Simulation summary

Task: estimate the PBE result for Zn2NdGe2 (space group #139) (P = 0.5 GPa).
Answer: magnetization M 0.71 μ_B/atom